1. KBe2BO3H2 (space group R32): GGA-PBEsol average electron effective mass 0.74 m₀
2. MgZrCu4 (space group F-43m): GGA-PBEsol average volume per atom 14.1 Å3/atom